First-principles data

| Crystal | Case | Method | Remark | Switching barrier [meV per 8-atom cell] |
|---|---|---|---|---|
| monolayer NbOBr2 in the NbOI2 structure | fixed-cell homogeneous polarization reversal path at a biaxial strain of +2% | PBEsol | not checked against measurements | 60.91 |
| monolayer NbOCl2 in the NbOI2 structure | uniform polarization reversal at fixed lattice | LDA | not checked against measurements | 2.68 |
| 2D NbOI2 (monolayer, NbOI2 prototype) | uniform polarization reversal at fixed lattice | PBEsol | not checked against measurements | 0.33 |